Task: estimate the PBEsol + Landauer transport result for S substituting for Ni at the Σ7 (321)[-111] symmetric tilt grain boundary in CsCl-type NiAl (3.26 solute atoms per nm²) (remark: the same calculation in r2SCAN missed its lab check on pure metals' clean boundaries; the solute changed the boundary's structure; may not be converged).
Answer: specific resistance added to the clean boundary's 0.663 fΩ m², specific resistance 1.37 fΩ m², mean electron reflection probability 59.0 % and Landauer conductance per area 0.4303 ×10¹⁵ S/m²

Task: estimate the PBEsol + Landauer transport result for Cl at the Σ11 (113)[1-10] symmetric tilt grain boundary in fcc Cu (substituting for Cu, 4.72 solute atoms per nm²) (remark: the same calculation in r2SCAN missed its lab check on pure metals' clean boundaries; may not be converged).
Answer: specific resistance added to the clean boundary's 0.771 fΩ m², specific resistance 0.836 fΩ m², mean electron reflection probability 48.7 % and Landauer conductance per area 0.5829 ×10¹⁵ S/m²

Task: estimate the r2SCAN + Landauer transport result for Ta at the Σ5(001) twist GB in fcc Rh (substitutional at Rh site, 2.77 solute atoms/nm²) (remark: this method missed its lab check on pure metals' clean boundaries; the solute changed the boundary's structure; may not be converged).
Answer: specific resistance added to the clean boundary's 0.111 fΩ m², specific resistance 0.509 fΩ m², mean electron reflection probability 54.8 % and Landauer conductance per area 1.076 ×10¹⁵ S/m²

Q: What does PBEsol + Landauer transport give for the Mo_Ni substitutional defect at the (110) twin boundary of MnP-type NiSi (2.94 solutes per nm² of boundary) (remark: the same calculation in r2SCAN missed its lab check on pure metals' clean boundaries; may not be converged)?
A: The specific resistance added to the clean boundary's is 0.75 fΩ m², the specific resistance is 1.90 fΩ m², the mean electron reflection probability is 53.9 % and the Landauer conductance per area is 0.2839 ×10¹⁵ S/m².

Q: What does LAK + Landauer transport give for Al at a symmetric tilt GB (Σ11, GB plane (332), rotation axis [1-10]) in Mo (bcc) (substitutional at Mo site, 4.3 solute atoms/nm²) (remark: the same calculation in r2SCAN missed its lab check on pure metals' clean boundaries; may not be converged)?
A: The specific resistance added to the clean boundary's is -0.032 fΩ m², the specific resistance is 0.925 fΩ m², the mean electron reflection probability is 51.7 % and the Landauer conductance per area is 0.5586 ×10¹⁵ S/m².

Task: estimate the LAK + Landauer transport result for Zn substituting for Si at the (112)[1-10] symmetric tilt grain boundary in C11b MoSi2 (2.44 solute atoms per nm²) (remark: the same calculation in r2SCAN missed its lab check on pure metals' clean boundaries; may not be converged; sensitive to the cell, as the crystal has few channels).
Answer: specific resistance added to the clean boundary's 38.8 fΩ m², specific resistance 55.2 fΩ m², mean electron reflection probability 86.5 % and Landauer conductance per area 0.01568 ×10¹⁵ S/m²

Q: What does PBEsol + Landauer transport give for a symmetric Σ5 [001] tilt grain boundary on the (310) plane of CsCl-type RuAl containing Ni in place of Al (3.55 solutes per nm² of boundary) (remark: the same calculation in r2SCAN missed its lab check on pure metals' clean boundaries; what a magnetic solute adds depends strongly on the functional; the functionals differ on the solute's moment; may not be converged; its magnetic state is unsure)?
A: The specific resistance added to the clean boundary's is 0.080 fΩ m², the specific resistance is 2.33 fΩ m², the mean electron reflection probability is 75.3 % and the Landauer conductance per area is 0.3236 ×10¹⁵ S/m².

Task: estimate the PBEsol + Landauer transport result for H (interstitial) at the C54-TiSi2 (131) twin GB (solute loading 1.37 atoms nm⁻², a the shortest axis, c the longest) (remark: the same calculation in r2SCAN missed its lab check on pure metals' clean boundaries; may not be converged).
Answer: specific resistance added to the clean boundary's 0.020 fΩ m², specific resistance 1.94 fΩ m², mean electron reflection probability 54.8 % and Landauer conductance per area 0.2818 ×10¹⁵ S/m²

Task: estimate the r2SCAN + Landauer transport result for the asymmetric Σ17 61.9° (1 -5 5)/(-7 -1 1) GB in fluorite-type CoSi2 with interstitial C (MLFF-screened site, rank 3 out of 107 counting from the most stable, areal solute concentration 0.99 atoms/nm²) (remark: this method missed its lab check on pure metals' clean boundaries; may depend on the cell's size; may not be converged).
Answer: specific resistance added to the clean boundary's 0.13 fΩ m², specific resistance 3.09 fΩ m², mean electron reflection probability (incident from the (1 -5 5) grain) 71.3 %, mean electron reflection probability (incident from the (-7 -1 1) grain) 71.0 % and Landauer conductance per area 0.2299 ×10¹⁵ S/m²

Q: What does LAK + Landauer transport give for interstitial C at the asymmetric 53° grain boundary (12 -10 -2 3)/(-4 -6 10 13) in hcp Ru (site ranked 77 of 123 from the most stable by a learned potential, 0.77 solute atoms per nm²) (remark: the same calculation in r2SCAN missed its lab check on pure metals' clean boundaries)?
A: The specific resistance added to the clean boundary's is 0.039 fΩ m², the specific resistance is 0.834 fΩ m², the mean electron reflection probability (incident from the (12 -10 -2 3) grain) is 53.5 %, the mean electron reflection probability (incident from the (-4 -6 10 13) grain) is 60.5 % and the Landauer conductance per area is 0.6832 ×10¹⁵ S/m².

Task: estimate the PBEsol + Landauer transport result for the fcc Ir Σ3(112)[1-10] symmetric tilt GB with Si solute (substitutional at Ir site, 5.52 solute atoms/nm²) (remark: the same calculation in r2SCAN missed its lab check on pure metals' clean boundaries; may not be converged).
Answer: specific resistance added to the clean boundary's 0.194 fΩ m², specific resistance 0.757 fΩ m², mean electron reflection probability 60.4 % and Landauer conductance per area 0.7979 ×10¹⁵ S/m²

Q: What does r2SCAN + Landauer transport give for Ag substituting for Al at the (101)[010] symmetric tilt grain boundary in θ-CuAl2 (1.08 solutes per nm² of boundary) (remark: this method missed its lab check on pure metals' clean boundaries; a lower structure of the clean boundary exists; may not be converged)?
A: The specific resistance added to the clean boundary's is -0.022 fΩ m², the specific resistance is 0.647 fΩ m², the mean electron reflection probability is 38.7 % and the Landauer conductance per area is 0.5985 ×10¹⁵ S/m².

Q: What does r2SCAN + Landauer transport give for P substituting for Al at the Σ11 (113)[1-10] symmetric tilt grain boundary in L12 Al3Sc (0.9 solutes per nm² of boundary) (remark: this method missed its lab check on pure metals' clean boundaries; may not be converged)?
A: The specific resistance added to the clean boundary's is -0.070 fΩ m², the specific resistance is 1.67 fΩ m², the mean electron reflection probability is 48.9 % and the Landauer conductance per area is 0.2926 ×10¹⁵ S/m².

Task: estimate the PBEsol+SOC + Landauer transport result for P at the Σ3 STGB (boundary plane (111), tilt axis [1-10]) in bcc W (interstitial solute, N/A = 1.44 nm⁻²) (remark: the same calculation in r2SCAN missed its lab check on pure metals' clean boundaries; the functionals differ widely on the added resistance; may not be converged).
Answer: specific resistance added to the clean boundary's -0.080 fΩ m², specific resistance 1.37 fΩ m², mean electron reflection probability 51.9 % and Landauer conductance per area 0.3801 ×10¹⁵ S/m²